one added water molecule (whole or as two hydroxyls) in amorphous In-Ga oxide (In:Ga = 3:1), at a site beside a void where it rests at charge 0 as two hydroxyls, with O bonded to Ga at 1.85 Å, In at 2.14 Å, and O bonded to In at 2.13 Å, In at 2.63 Å / HISS (remark: a learned potential made the glass; not checked against measurements, and a related check on crystals missed; one site in one model) / energy of two hydroxyls relative to the intact molecule -0.11 eV
Mo(CH<sub>2</sub>CHCHCH<sub>2</sub>)<sub>2</sub>(CH<sub>2</sub>CHCHCH) adsorbed on the Mo(110) surface / rev-vdW-DF2 / shortest bond from adsorbate Mo to surface Mo 2.43 Å / shortest interfacial C–Mo bond, adsorbate C to surface Mo 2.17 Å / shortest interfacial H–Mo bond, adsorbate H to surface Mo 2.06 Å / length of the longest Mo-C bond within the adsorbed species 2.47 Å / longest C–C bond in the adsorbed species 1.49 Å / length of the C–H bond in the adsorbed state 1.15 Å
decomposition of surface-bound OSiO to surface-bound SiO and oxygen adatom on Rh(211) / harmonic transition-state theory on optB88-vdW//rev-vdW-DF2 (remark: the same calculation in rev-vdW-DF2 missed its lab check on barriers) / decadic logarithm of the forward rate coefficient in s⁻¹ at 200 °C -2.0 / decadic logarithm of the forward rate coefficient in s⁻¹ at 300 °C 0.7 / decadic logarithm of the forward rate coefficient in s⁻¹ at 400 °C 2.6 / log10 k<sub>b</sub> (s⁻¹ per site, unit coverages) at 300 °C 3.0
amorphous SiO<sub>2</sub> with a surface OH concentration of 4.1 × 10¹⁴ cm⁻², etch step (*O)3SiF + CH3F(g) → (*O)2SiF2 + *OCH3 (CH3F breaking the Si-O back bond), attack on the 1.63 Å bond of the Si with pre-reaction bonds to F (1.58 Å) and O (1.60, 1.61, 1.63 Å), in a cell of 1.45 nm² / transition-state theory on rev-vdW-DF2//r2SCAN+rVV10 (remark: r2SCAN+rVV10 missed its lab check on barriers; one patch of a glass that a learned potential made; one site of one small amorphous model; the reference surface relaxed to a lower form; the surface is metastable, as it has a lower form) / decadic logarithm of the barrier-crossing frequency per vacant site in s⁻¹ from the gas at 1 Torr and 25 °C -31.7 / decadic logarithm of the barrier-crossing frequency per vacant site in s⁻¹ from the gas at 1 Torr and 250 °C -17.2 / decadic logarithm of the barrier-crossing frequency per vacant site in s⁻¹ from the gas at 1 Torr and 600 °C -9.1 / log₁₀ of the surface reaction rate constant k (s⁻¹) from the adsorbed state at 25 °C -27.4 / log₁₀ of the surface reaction rate constant k (s⁻¹) from the adsorbed state at 250 °C -10.7 / log₁₀ of the surface reaction rate constant k (s⁻¹) from the adsorbed state at 600 °C -1.7
decomposition of surface-bound SiCl(CH<sub>3</sub>)<sub>2</sub> to surface-bound Si(CH<sub>3</sub>)<sub>2</sub> and chlorine adatom on Ni(111) / RPBE//rev-vdW-DF2 / activation barrier relative to the adsorbed reactant 0.10 eV
gas-phase reaction RuO4 + SiH(OSiH3)3 → RuH(O)3(OSi(OSiH3)3), second reactant: a molecular model of a hydride; surface modeled: silica / PW6B95-D3(BJ)//ωB97X-D3(BJ) (remark: not checked against measurements) / enthalpic barrier at 298 K from infinitely separated reactants along the singlet reaction path 117.8 kJ mol⁻¹
InMe3 adsorbed on hydroxylated bixbyite In2O3(111), with 3.4 bridging OH per nm², molecular adsorbate, areal density 0.56 nm⁻² / r2SCAN+rVV10 (remark: not checked against measurements; at best metastable, as a reacted form is lower in r2SCAN+rVV10) / adsorption energy E<sub>ads</sub> (negative = exothermic) -1.56 eV
gas-phase reaction HfCp2Cl2 + Si(OH)(NH2)3 → Hf(OSi(NH2)3)Cp2Cl + HCl, second reactant: a molecular model of a silanol on nitride; surface modeled: silicon nitride / transition-state theory with Eckart tunneling on r2SCAN-D4//ωB97X-D3(BJ) (remark: not checked against measurements; overstated, as the saddle lies below the reactants) / common logarithm of the high-pressure limiting rate coefficient in cm³ molecule⁻¹ s⁻¹ at 100 °C -15.8 / common logarithm of the high-pressure limiting rate coefficient in cm³ molecule⁻¹ s⁻¹ at 200 °C -16.0 / common logarithm of the high-pressure limiting rate coefficient in cm³ molecule⁻¹ s⁻¹ at 300 °C -16.1 / common logarithm of the high-pressure limiting rate coefficient in cm³ molecule⁻¹ s⁻¹ at 400 °C -16.1
gas-phase reaction Rh(MeCp)(chd) → Rh(cyclo[CH2CHCHCHCHCH]) + MeCpH, MeCpH: 1-methylcyclopentadiene, chd: 1,3-cyclohexadiene / CCSD(T)//PBE0-D3(BJ) (remark: the same calculation in ωB97M-V missed its lab check on main-group barriers; the saddle lies below the separated products) / enthalpy barrier at 298 K for one step 300.9 kJ mol⁻¹
a-InGaZnO (In:Ga:Zn = 1:3:2), H atom (neighbours Zn at 1.76 Å (which has 3 O), In at 1.83 Å (5 O); nearest O at 2.40 and 2.57 Å) at interstitial H (charge -1; as H on metal; nearest metals Zn at 1.8 Å, In at 1.8 Å, Ga at 2.6 Å, Zn at 2.9 Å and Zn at 3.0 Å) / DFT-r2SCAN (remark: such values missed their lab check, which had only other elements; a learned potential made the glass; usually not the lowest form at this charge) / NQCC C_Q for ²H 0.056 MHz / η<sub>Q</sub> 0.22
O-site vacancy in 5:1 In:Zn amorphous oxide (cation atomic ratio), 174-atom model no. 7, E<sub>F</sub> = E<sub>CBM</sub>, chemical potential from ½O<sub>2</sub> / DD-PBE0 (remark: a learned potential made the glass; not checked against measurements) / defect formation energy at the lowest-energy site, q = 0 2.57 eV
rutile cell of 16 TiO<sub>2</sub> formula units with 2 Ti replaced with Al and 1 O atom removed, most stable configuration found, (101)-oriented film pseudomorphic on RuO<sub>2</sub>, P1 symmetry, axes of the ideal rutile cell / DFT-PBEsol (remark: the same calculation in PBEsol on the r2SCAN+rVV10 structure missed its lab check; the rutile cell can't hold a distortion that may lower it; for one orientation of the dopants) / ion-clamped dielectric constant in the a direction 6.35 / high-frequency dielectric constant along b 6.17 / optical-frequency dielectric constant for E ∥ c 7.64
Al<sub>8</sub>Mo<sub>3</sub> in C2/m, monoclinic, molybdenum vacancy, Wyckoff position 4i of Mo, β = 101° setting / RPBE + defect scattering theory (remark: not checked against measurements; only the initial slope, as a whole at.% may add far less; may not be converged with the cell's size) / direction-averaged residual resistivity per atomic percent in the dilute limit 15100 μΩ cm per at.%
H-capped silicon (100)-(2×1) surface, one H on each atom of the dimers, inhibitor layer of aniline (bound by aniline → C6H6N* + H*, opening a bond of the surface), supercell area of 1.18 nm² / optB88-vdW//r2SCAN+rVV10 (remark: r2SCAN+rVV10 missed its lab check on layers' densities and losses; this layer may not form) / reaction energy per additional molecule on increasing the coverage from 0 to 0.8 nm⁻² -0.77 eV / reaction energy per additional molecule on increasing the coverage from 0.8 to 1.7 nm⁻² -1.12 eV / reaction energy per additional molecule on increasing the coverage from 1.7 to 2.5 nm⁻² -0.58 eV / reaction energy per additional molecule on increasing the coverage from 2.5 to 3.4 nm⁻² -0.71 eV
orthorhombic HfO<sub>2</sub>(100)/amorphous SiO<sub>2</sub> stack, Hf atom (bonded to 8 O at 2.07 to 2.44 Å; 1.1 Å into the orthorhombic HfO2 from the interface) in a stack / r2SCAN ΔSCF on HSE06 geometries (remark: atoms' shifts narrowly missed their lab check; one small model of the interface; the frozen core made Hf's shifts 21% too large in test molecules) / Hf 4f core-level shift (CLS) from the average BE inside the orthorhombic HfO<sub>2</sub> layer 0.42 eV
a stack of α-In2Se3-type In2S3 (fourfold side down), α-In2Se3-type In2S3 (fourfold side up) and α-In2Se3-type In2S3 (fourfold side up) (bottom to top) in AbBcA BaCcB CbAaC stacking, sites lettered from the bottom, anions in capitals / rev-vdW-DF2 (remark: not checked against measurements; rough, as the gap is nearly or fully closed) / van der Waals gap between the facing atomic planes of layers 1 and 2 from the bottom 2.871 Å / van der Waals gap between the facing atomic planes of layers 2 and 3 from the bottom 2.969 Å
InGaZnO<sub>4</sub> in P2/m, monoclinic, selenium on the oxygen site, cation-ordered supercell, global-minimum configuration found per charge state / DFT-HSE06 (remark: its two charges lie on unlike sites or axes; not checked against measurements) / (+2/0) charge transition level above the VBM at -1.5% hydrostatic volume change 1.180 eV / (+2/0) charge transition level above the VBM at +1.5% hydrostatic volume change 1.265 eV / CTL (+2/0) referenced to the valence band edge, -2% in-plane biaxial strain on (001) 1.286 eV / CTL (+2/0) referenced to the valence band edge, +2% in-plane biaxial strain on (001) 1.224 eV / ε(+2/0) − E<sub>VBM</sub> under [100] uniaxial stress at -1% strain 1.217 eV / ε(+2/0) − E<sub>VBM</sub> under [100] uniaxial stress at +1% strain 1.213 eV
the gas-phase dissociative electron attachment e⁻ + Zr(NH2)(NMe2) → Zr(NMe2) + NH2⁻ / r2SCAN-D4//ωB97X-D3(BJ) (remark: not checked against measurements; a ground state's spin is unsure) / thermochemical threshold at 0 K 3.78 eV
gas-phase reaction SnMe3(NEtMe) → SnMe3(NHMe) + C2H4 / ωB97M-V//PBE0-D3(BJ) (remark: not checked against measurements) / ΔH_298K for the reaction 79.8 kJ mol⁻¹ / Gibbs free energy of reaction at 298 K and 1 bar 27 kJ mol⁻¹ / Gibbs free energy of reaction at 500 K and 1 bar -9 kJ mol⁻¹ / Gibbs free energy of reaction at 700 K and 1 bar -44 kJ mol⁻¹
lutetium-doped Hf<sub>0.5</sub>Zr<sub>0.5</sub>O<sub>2</sub>, antipolar orthorhombic phase (Pbca), 12.5% of cation sites doped, 3.12% of oxygen sites vacant as compensation, zero pressure, one Hf<sub>14</sub>Zr<sub>14</sub>Lu<sub>4</sub>O<sub>62</sub> SQS / r2SCAN+rVV10 / cell volume divided by the number of cation sites 33.81 Å3
Si dangling bond (backed by two N and one O) near the interface of SiO2 on Si3N4, 0.7 Å into the amorphous Si3N4 from interface 2, total charge 0, reaction: Si-H → bare Si + H on a nearby anion / DFT-HSE06 (remark: one path at one site in one model; not checked against measurements) / reaction energy, ΔE 0.66 eV
TiN(100)-supported Ir_3 cluster (bare support), most stable flat-lying geometry / r2SCAN+rVV10 / min. d(Ir–Ir), intracluster 2.52 Å / d<sub>min</sub> to surface N 1.94 Å / net atomic charge summed over the cluster, Bader method -1.29 e / Σm_Hirshfeld over the cluster atoms (spin only) 0.7 μB / adhesion energy from a single-point free-cluster reference at the supported geometry (positive if bound) 9.59 eV
one Mg atom on free-standing pristine monolayer GaSe / RPBE on r2SCAN+rVV10 geometries (remark: the same calculation in r2SCAN+rVV10 missed its lab check) / binding energy at the most stable site, relative to the free atom (positive = bound) -0.13 eV / energy at the penetration transition state, referenced to the free atom 1.85 eV
hexagonal GaN, manganese on the gallium site adjacent to a gallium vacancy, net spin moment: 4 μB for charge +1, 5 μB for charge 0 / DFT-r2SCAN (remark: the spin is unsure; this method missed its lab check) / trap level E<sub>t</sub> − E<sub>v</sub> (0/1+) 0.98 eV / trap depth E<sub>c</sub> − E<sub>t</sub> (0/1+) 1.39 eV